Calculated properties

r2SCAN molecular dynamics run on bare Ge(100), with buckled dimers (p(2×2)), recoil ejection of Ge from the surface, kick 50° from the outward normal at a random open azimuth to the Ge atom, which has 3 Ge-Ge bonds to the surface and is outermost, 1.28 nm² cell at 0 K, one trajectory after a recoil of 11.08 eV finished: normal translational energy En of Ge at time 158.71 fs = 0.73 eV, normal translational energy En of Ge at time 201.64 fs = 0.38 eV